{"formula": "Si on C's site near the interface of SiO2 on 4H-SiC(1-100)", "case": "0.2 Å into the amorphous SiO2 from interface 2, at a site bonded to 1 O + 3 Si", "xc": "TASK", "remark": "one site in one model; one charge is only metastable; its depth differs with its charge; the same calculation in HSE06 missed its lab check", "transition level above valence band of 4H-SiC (+2/+1) [eV]": -0.43}